{"compound": "In3BN3P", "space_group": "P3m1, No. 156", "method": "DFT-LDA", "heat of formation [eV atom⁻¹]": -0.2}